Calculated properties

| Compound | Theory | Remark | Eth (thermochemical, 0 K) [eV] |
|---|---|---|---|
| dissociative electron ionisation of an isolated MnS2 molecule into MnS⁺, atomic sulfur and 2 outgoing electrons | CCSD(T)//ωB97X-D3(BJ) | not checked against measurements | 10.89 |